| crystal | case | method | remark | result |
|---|---|---|---|---|
| clean TiN(100) surface | Sn atom (in C6H18N3Sn; bonded to 3 N, and to Ti of the surface) of reacted Sn(NMe2)4 (split into C6H18N3Sn (on Ti) and C2H6N (on Ti)), coverage 0.86 per nm² | PBEsol ΔSCF on r2SCAN+rVV10 geometries | its lab check passed, but had no case like this; its calibration, in a metal, may not carry over; other products may be lower | core-level Sn 3d5/2 binding energy (from the Fermi level, calibrated to one measured line) 486.03 eV |
| CH3-terminated α-cristobalite SiO2(101) (4.9 Si-CH3/nm²) | Sn atom (in C4H12N2Sn, which has no bond to the surface; bonded to 2 N) of reacted Sn(NMe2)4 (split into C7H21N3Sn (with CH3 from the slab, with no bond to the surface) and C2H6N (on Si)), coverage 0.61 per nm² | r2SCAN ΔSCF on r2SCAN+rVV10 geometries | its lab check passed, but had no case like this; its calibration, in a metal, may not carry over; other products may be lower | core-level Sn 3d5/2 binding energy (from the vacuum level of the adsorbate-free surface, calibrated to one measured line) 490.15 eV |
| hydroxylated alpha-phase Al2O3 (0001) with 15.3 × 10¹⁴ bridging OH groups per cm² | Sn atom (bonded to 4 F, and to 2 O of the surface) of intact adsorbed SnF4, coverage 0.73 per nm² | PBEsol ΔSCF on r2SCAN+rVV10 geometries | its lab check passed, but had no case like this; its calibration, in a metal, may not carry over; at best metastable, as a reacted form is lower; a bond of the surface opens | core-level Sn 3d5/2 binding energy (from the vacuum level of the adsorbate-free surface, calibrated to one measured line) 490.95 eV |
| bare rutile SnO2(110) | surface Sn atom (bonded to 6 O; 1.2 Å below the surface's top heavy atom; one of 6 alike) | HSE06 ΔSCF on r2SCAN+rVV10 geometries | its lab check passed, but had no case like this; its calibration, in a metal, may not carry over | core-level Sn 3d5/2 binding energy (from the vacuum level, calibrated to one measured line) 492.57 eV |
| gaseous tin tetraiodide (SnI4) | Sn atom (bonded to 4 I), isolated molecule | PBEsol ΔSCF on r2SCAN+rVV10 geometries | its calibration, in a metal, may not carry over | core-level Sn 3d5/2 binding energy (from the vacuum level, calibrated to one measured line) 493.64 eV |
| clean Ru(0001) surface | Sn atom (bonded to 3 Ru of the surface) of reacted SnCl4 (split into Sn (on Ru) and 4 × Cl (on Ru)), coverage 0.99 per nm² | RPBE ΔSCF on r2SCAN+rVV10 geometries | its lab check passed, but had no case like this; its calibration, in a metal, may not carry over; other products may be lower | core-level Sn 3d5/2 binding energy (from the Fermi level, calibrated to one measured line) 484.52 eV |
| clean Mo(110) surface | Sn atom (bonded to 4 Mo of the surface) of reacted SnCl4 (split into Sn (on Mo) and 4 × Cl (on Mo)), coverage 0.89 per nm² | PBEsol ΔSCF on r2SCAN+rVV10 geometries | its lab check passed, but had no case like this; its calibration, in a metal, may not carry over; other products may be lower | core-level Sn 3d5/2 binding energy (from the Fermi level, calibrated to one measured line) 484.19 eV |